Q: What does r²SCAN give for CsCd₄Bi₃ [P4/mmm]?
A: The density of states within about 0.2 eV of the Fermi level is 0.107 states/eV per atom.

Q: What does HSE06 give for CuAu-ordered GaAlN₂ [P-4m2] (at 7.5 GPa)?
A: The calculated band gap is 4.47 eV.

Task: estimate the HSE06 result for ZrVMo [P3m1] (on the lattice of ZrNbMo).
Answer: lowest optical phonon at the zone centre (negative if imaginary) 153.1 cm⁻¹

Q: What does LDA give for Si₃C [Imm2] (-3% biaxial strain in the (001) plane)?
A: The volume is 13.8 Å³/atom.